Relaxed structures from a DFT study of Sc on Ta's site at the 1/2⟨111⟩ edge dislocation in Ta (Im-3m)

They can include metastable forms and reference structures, such as a clean host or a free molecule. Learned potentials proposed many of the starting structures, and made any amorphous part.

The defect in the perfect supercell (ScTa215), relaxed in PBEsol with the first 40 atoms held:
216
Lattice="22.7373 0 0 11.3687 20.8855 4.0194 0 0 8.0389" pbc="T T T"
Ta 14.211 0 0
Ta 15.158 0 2.68
Ta 15.158 9.283 2.68
Ta 9.474 13.924 2.68
Ta 12.316 13.924 2.68
Ta 15.158 13.924 2.68
Ta 18 13.924 2.68
Ta 14.211 2.321 4.019
Ta 14.211 6.962 4.019
Ta 14.211 11.603 4.019
Ta 22.737 16.244 4.019
Ta 25.58 16.244 4.019
Ta 28.422 16.244 4.019
Ta 13.263 0 5.359
Ta 13.263 9.283 5.359
Ta 10.421 13.924 5.359
Ta 13.263 13.924 5.359
Ta 16.106 13.924 5.359
Ta 18.948 13.924 5.359
Ta 24.632 18.565 5.359
Ta 27.474 18.565 5.359
Ta 12.316 11.603 6.699
Ta 15.158 11.603 6.699
Ta 20.843 16.244 6.699
Ta 23.685 16.244 6.699
Ta 26.527 16.244 6.699
Ta 29.369 16.244 6.699
Ta 14.211 9.283 8.039
Ta 11.369 13.924 8.039
Ta 14.211 13.924 8.039
Ta 17.053 13.924 8.039
Ta 25.58 18.565 8.039
Ta 13.263 11.603 9.379
Ta 16.106 11.603 9.379
Ta 21.79 16.244 9.379
Ta 24.632 16.244 9.379
Ta 27.474 16.244 9.379
Ta 30.316 16.244 9.379
Ta 23.685 18.565 10.719
Ta 26.527 18.565 10.719
Ta -0.002 -0.002 0
Ta 8.53 -0.002 0
Ta 11.37 -0.001 0
Ta 17.051 -0.001 0
Ta 19.892 -0.002 0
Ta 4.737 2.32 1.338
Ta 7.58 2.319 1.343
Ta 10.422 2.319 1.341
Ta 13.265 2.32 1.34
Ta 16.103 2.321 1.339
Ta 18.944 2.317 1.341
Ta 21.782 2.316 1.341
Ta 7.58 6.961 1.342
Ta 10.422 6.963 1.341
Ta 13.265 6.963 1.34
Ta 18.943 6.966 1.341
Ta 21.783 6.968 1.342
Ta 1.878 2.264 1.366
Ta 24.614 7.016 1.365
Ta 3.79 -0.001 2.676
Ta 9.475 -0.001 2.679
Ta 12.316 -0.001 2.679
Ta 17.998 -0.002 2.68
Ta 20.838 0 2.68
Ta 3.807 4.639 2.74
Ta 6.642 4.641 2.68
Ta 9.476 4.641 2.686
Ta 12.318 4.641 2.679
Ta 15.157 4.641 2.68
Ta 17.997 4.642 2.679
Ta 20.836 4.641 2.679
Ta 23.682 4.642 2.66
Ta 6.637 9.286 2.681
Ta 9.476 9.283 2.679
Ta 12.316 9.283 2.679
Ta 17.998 9.285 2.68
Ta 20.837 9.284 2.68
Ta 23.678 9.298 2.684
Ta 26.527 9.283 2.677
Ta 20.842 13.924 2.68
Ta 23.684 13.925 2.681
Ta 29.37 13.924 2.679
Ta 2.842 2.312 4.02
Ta 5.686 2.318 4.02
Ta 8.531 2.319 4.02
Ta 11.372 2.32 4.02
Ta 17.05 2.32 4.019
Ta 19.891 2.319 4.019
Ta 22.736 2.319 4.019
Ta 5.685 6.964 4.02
Ta 8.531 6.963 4.02
Ta 11.372 6.963 4.02
Ta 17.05 6.963 4.019
Ta 19.891 6.964 4.018
Ta 22.736 6.965 4.019
Ta 25.579 6.97 4.019
Ta 8.527 11.604 4.018
Ta 11.37 11.604 4.02
Ta 17.052 11.605 4.019
Ta 19.894 11.605 4.02
Ta 22.736 11.604 4.02
Ta 25.579 11.606 4.019
Ta 28.421 11.603 4.019
Ta 11.367 16.243 4.021
Ta 14.211 16.241 4.019
Ta 17.054 16.242 4.019
Ta 19.895 16.245 4.02
Ta 31.264 16.244 4.019
Ta 14.211 20.874 4.019
Ta 17.055 20.883 4.021
Ta 24.614 4.643 5.299
Ta 1.895 -0.001 5.362
Ta 7.585 -0.001 5.358
Ta 16.105 -0.001 5.36
Ta 18.946 0 5.36
Ta 4.739 4.64 5.379
Ta 7.585 4.641 5.36
Ta 10.424 4.641 5.36
Ta 13.265 4.642 5.358
Ta 16.104 4.641 5.36
Ta 18.945 4.642 5.353
Ta 21.78 4.642 5.358
Ta 7.583 9.282 5.359
Ta 10.423 9.284 5.359
Ta 16.105 9.284 5.359
Ta 18.947 9.283 5.36
Ta 21.784 9.287 5.357
Ta 24.632 9.283 5.363
Ta 27.48 9.299 5.354
Ta 7.58 13.924 5.36
Ta 21.789 13.925 5.36
Ta 24.632 13.927 5.36
Ta 27.475 13.925 5.357
Ta 10.419 18.564 5.359
Ta 13.264 18.558 5.357
Ta 16.107 18.559 5.359
Ta 18.948 18.565 5.359
Ta 21.791 18.564 5.359
Ta 30.314 18.562 5.36
Ta 3.807 2.266 6.675
Ta 6.639 2.315 6.697
Ta 9.478 2.317 6.698
Ta 12.318 2.321 6.7
Ta 15.157 2.32 6.698
Ta 18 2.319 6.697
Ta 20.842 2.321 6.697
Ta 23.685 2.323 6.702
Ta 6.639 6.966 6.697
Ta 9.478 6.965 6.698
Ta 12.318 6.962 6.7
Ta 15.157 6.963 6.699
Ta 17.999 6.964 6.698
Ta 20.842 6.964 6.696
Ta 23.684 6.963 6.702
Ta 26.544 7.018 6.672
Ta 6.634 11.604 6.7
Ta 9.476 11.606 6.698
Ta 18 11.604 6.699
Ta 20.842 11.603 6.699
Ta 23.684 11.609 6.699
Ta 26.527 11.611 6.701
Ta 9.473 16.244 6.699
Ta 12.316 16.243 6.701
Ta 15.159 16.241 6.699
Ta 18.002 16.244 6.699
Ta 12.31 20.869 6.704
Ta 18.006 20.881 6.702
Sc 2.842 4.641 8.039
Ta 5.747 4.638 8.042
Ta 8.543 4.641 8.042
Ta 11.37 4.641 8.038
Ta 14.211 4.641 8.039
Ta 17.051 4.642 8.039
Ta 19.879 4.642 8.036
Ta 22.674 4.644 8.036
Ta 5.687 9.284 8.039
Ta 8.529 9.284 8.039
Ta 11.37 9.284 8.039
Ta 17.052 9.284 8.039
Ta 19.892 9.285 8.039
Ta 22.736 9.285 8.038
Ta 25.58 9.294 8.039
Ta 8.527 13.924 8.04
Ta 19.895 13.923 8.038
Ta 22.737 13.926 8.039
Ta 25.579 13.927 8.039
Ta 28.423 13.925 8.038
Ta 11.37 18.564 8.04
Ta 14.211 18.562 8.039
Ta 17.054 18.564 8.038
Ta 19.896 18.563 8.038
Ta 22.738 18.563 8.04
Ta 28.42 18.564 8.038
Ta 31.263 18.564 8.04
Ta 4.737 6.959 9.376
Ta 16.103 6.962 9.377
Ta 7.58 11.604 9.378
Ta 10.422 11.603 9.379
Ta 18.946 11.606 9.379
Ta 21.788 11.605 9.377
Ta 24.633 11.61 9.376
Ta 27.476 11.607 9.378
Ta 10.42 16.244 9.379
Ta 13.264 16.242 9.379
Ta 16.106 16.243 9.377
Ta 18.948 16.244 9.378
Ta 16.112 20.87 9.375
Ta 21.792 20.883 9.378
Ta 33.153 20.882 9.378
Ta 26.527 13.926 10.718
Ta 12.315 18.56 10.719
Ta 15.158 18.558 10.721
Ta 18.003 18.563 10.72
Ta 20.844 18.562 10.718
Ta 29.368 18.565 10.718
Ta 32.21 18.564 10.72
